First-principles data

Crystal	Symmetry	System	Theory	Result
NaSH (sodium hydrosulfide)	P21/m	-	r²SCAN	H–S nearest-neighbor distance 1.35 Å; Na–S nearest-neighbor distance 2.87 Å
CuAu-ordered CuInS2	P-4m2	at 300 K	r²SCAN	median heat-carrier MFP 180 nm; median group velocity of heat-carrying phonons 2.4 km/s; median relaxation time of heat-carrying phonons 70 ps
scheelite YLF	-	at 300 K	r²SCAN	cubic anharmonic force as a percentage of the harmonic force at classical thermal displacements 18; 4ph percentage of the scattering rate of heat-carrying modes 7; percentage of lattice thermal conductivity from wave-like tunnelling 9
Li5TaO5	C2/c	-	r²SCAN	electron Fröhlich coupling constant 2.61; electron polaron binding energy 215 meV; polaron effective mass m*_p (electron) 1.3 mₑ; mean energy of the longitudinal polar phonons 79 meV
Ba2Bi2O2S3	C2/m	valence-band holes	HSE06 + SOC	peak τ-scaled power factor σS²/τ at 300 K under the constraint abs(S) ≥ 100 μV K⁻¹ 9.4 ×10¹⁰ W/(m K² s)
La2AgCuO2S2	P-4m2	conduction electrons	r2SCAN + SOC	S at carrier concentration 1e+18 cm⁻³ and T = 300 K -377 μV/K; S at carrier concentration 1e+19 cm⁻³ and T = 300 K -189 μV/K; S at carrier concentration 1e+20 cm⁻³ and T = 300 K -59 μV/K; S at carrier concentration 1e+21 cm⁻³ and T = 300 K -10 μV/K
YRh2Si	P63/mmc	-	r²SCAN	a-axis plasma energy 1.7 eV; Drude plasma energy ħω_p in the c direction 4.9 eV
Ac2GeCl2	P-3m1	at 300 K	r2SCAN+rVV10	median heat-carrier MFP 43 nm; median group velocity of heat-carrying phonons 1.9 km/s; median relaxation time of heat-carrying phonons 20 ps